## Sr2ZrPbO6 (P21/c, no. 14)
mBEEF results
remark: doubtful: it includes the strain energy of another functional's geometry
E_form: -2.77 eV per atom